We ran DFT (PBEsol) on the (11-20) surface of TiTaZnC (space group R3m) (6.1 Å film) and found that its DOS near EF (about ±0.2 eV) is 0.810 states/eV per atom. When IrF4(100) (space group Fdd2, no. 43) (11.7 Å thick film) is calculated with DFT (PBEsol), the DOS near EF (about ±0.2 eV) is 0.424 states/eV per atom and the degree of spin polarisation around EF is -91.87 %. When the (100) surface of WRh (space group Pmma) (11.0 Å film) is calculated with DFT-LDA, the DOS near EF (about ±0.2 eV) is 0.812 states/eV per atom. We ran HSE06 hybrid DFT on the (100) surface of TiPtSi2 (space group Pmn21) (10.0 Å film) and found that its DOS near EF (about ±0.2 eV) is 0.328 states/eV per atom. We ran DFT (PBEsol) on NiCu3(11-20) (space group R-3m, no. 166) (3.7 Å thick film) (remark: doubtful) and found that its DOS near EF (about ±0.2 eV) is 0.605 states/eV per atom and its degree of spin polarisation around EF is -53.03 %. When the (11-20) surface of Cu6Al (space group R-3m) (6.5 Å film) is calculated with HSE06 hybrid DFT (remark: doubtful), the DOS near EF (about ±0.2 eV) is 0.140 states/eV per atom. We ran TASK on the (100) surface of Y5P4S (space group I4/m) (8.8 Å film) and found that its DOS near EF (about ±0.2 eV) is 0.207 states/eV per atom. When ZrNb2CrC4 (space group R3m, no. 160) is calculated with DFT (PBEsol), the DOS near EF (about ±0.2 eV) is 0.468 states/eV per atom, the degree of spin polarisation around EF is 25.07 %, the arithmetic mean of the Voigt and Reuss shear moduli is 184.1 GPa, the E_Hill is 453.3 GPa, the elastic tensor component C11 is 507.9 GPa and the elastic tensor component C12 is 156.5 GPa. When a (100) surface slab of Y4Al2O (thickness t ≈ 11 Å (ordered-cell indices), In substitution at the outermost Y sites) is calculated with DFT (PBEsol), the DOS near EF (about ±0.2 eV) is 0.724 states/eV per atom. When Pt5Pd3(110) (space group P4/mmm, no. 123) (7.8 Å thick film) is calculated with DFT (PBEsol), the DOS near EF (about ±0.2 eV) is 1.761 states/eV per atom. When YZn2Ga (space group P6_3/mmc, no. 194) is calculated with DFT (PBEsol), the DOS near EF (about ±0.2 eV) is 0.180 states/eV per atom, the arithmetic mean of the Voigt and Reuss shear moduli is 43.25 GPa, the E_Hill is 110.2 GPa, the elastic tensor component C11 is 141.7 GPa, the elastic tensor component C12 is 74.48 GPa and the elastic tensor component C13 is 48.91 GPa. We ran r2SCAN meta-GGA on LaPdGa2Si (space group Imm2) and found that its DOS near EF (about ±0.2 eV) is 0.242 states/eV per atom. When VPt5Ni6(001) (space group Immm, no. 71) (5.6 Å thick film) is calculated with MGGAC (remark: doubtful), the DOS near EF (about ±0.2 eV) is 0.893 states/eV per atom, the degree of spin polarisation around EF is -54.73 % and the maximum atom-resolved spin moment is 1.173 μ_B. We ran DFT (PBEsol) on Pr2O2Te(101) (space group I4/mmm, no. 139) (7.6 Å thick film) and found that its DOS near EF (about ±0.2 eV) is 2.384 states/eV per atom, its degree of spin polarisation around EF is 100 % and its maximum atom-resolved spin moment is 1.871 μ_B. When HfTiCu3 (space group P4/nmm) is calculated with r2SCAN meta-GGA, the DOS near EF (about ±0.2 eV) is 0.470 states/eV per atom. When the (101) surface of V3Mn2Fe (space group P4/mmm) (10.8 Å film) is calculated with DFT (PBEsol), the DOS near EF (about ±0.2 eV) is 0.734 states/eV per atom and the maximum atom-resolved spin moment is 0.000 μ_B. When MgPd5Ag4(110) (space group P4/mmm, no. 123) (8.9 Å thick film) is calculated with HSE06 hybrid DFT, the DOS near EF (about ±0.2 eV) is 0.192 states/eV per atom. We ran r2SCAN meta-GGA on RuCoGa2(110) (space group Fm-3m, no. 225) (4.1 Å thick film) and found that its DOS near EF (about ±0.2 eV) is 0.570 states/eV per atom, its degree of spin polarisation around EF is -31.40 % and its maximum atom-resolved spin moment is 1.846 μ_B. We ran r2SCAN+SOC on LaY4Au5(110) (space group P4/mmm, no. 123) (5.0 Å thick film) and found that its DOS near EF (about ±0.2 eV) is 0.874 states/eV per atom. When Ti3V2N4 (space group C2/m, no. 12) is calculated with DFT-LDA, the DOS near EF (about ±0.2 eV) is 0.301 states/eV per atom. When ZrTiPd(001) (space group P4/nmm, no. 129) (10.5 Å thick film) is calculated with r2SCAN+rVV10, the DOS near EF (about ±0.2 eV) is 1.836 states/eV per atom. When a (100) surface slab of Ni2AgSn (t_film ≈ 9 Å, surface ∥ parent {0001}_hex, Bi replacing the outermost Sn) is calculated with HSE12, the DOS near EF (about ±0.2 eV) is 0.226 states/eV per atom. When HoCu2In (space group Fm-3m) is calculated with r2SCAN meta-GGA, the DOS near EF (about ±0.2 eV) is 2.038 states/eV per atom, the avg. Fermi velocity vF is 1.458 10⁵ m/s, the degree of spin polarisation around EF is -79.94 % and the maximum atom-resolved spin moment is 3.598 μ_B. When Pd8SbTe2(100) (space group C2/m, no. 12) (21.4 Å thick film) is calculated with optPBE-vdW, the DOS near EF (about ±0.2 eV) is 0.452 states/eV per atom.